- Mn4NbHf (space group F-43m): DFT-r2SCAN B0 89 GPa
- Sc3LaTe6 (space group P2_1/m): r2SCAN+rVV10 B0 54 GPa
- GaCu3Ti (space group Cmcm): DFT-r2SCAN B0 151 GPa
- Ga3RuY3Ge2 (space group P-62m): DFT-r2SCAN B0 93 GPa
- Zn8NbZr2Hf (space group R3m): DFT-r2SCAN B0 125 GPa
- Y4Ni3Pt (space group Pmm2): DFT-r2SCAN B0 85 GPa
- PtTe (space group R-3m): r2SCAN+rVV10 B0 68 GPa
- La6Zn23 (space group Fm-3m): DFT-r2SCAN B0 66 GPa